monoclinic Br₆FeZr (C2/m) was studied in optB88-vdW+U, where its maximum site-projected spin moment equals 3.661 μB.